crystal & symmetry & method & width of the hyperbolic frequency range [eV] & absorptive part ε$_2$ of the interband dielectric function averaged from 800 to 2500 nm \\
\hline
In$_2$Ag$_3$Ba$_2$ & No. 63 & DFT (r2SCAN) & 0.00 & 31 \\
ZnRh$_6$Mo & No. 123 & DFT (r2SCAN) & 0.00 & 73 \\
Rh$_6$VNb & No. 123 & DFT (r2SCAN) & 0.00 & 56 \\
InZn$_3$Cu$_4$La$_2$ & No. 115 & DFT (r2SCAN) & 0.00 & 47 \\
In$_3$Rh$_2$Zr$_3$ & No. 189 & DFT (r2SCAN) & 0.00 & 39 \\
Sn$_6$PtSr$_2$ & No. 38 & DFT (r2SCAN) & 0.04 & 26 \\
Sr3Ga4Al7 & C2/m & DFT (r2SCAN) & 0.00 & 51 \\
Sc5Rh2PdIn2 & P4/mbm & DFT (r2SCAN) & 0.00 & 44 \\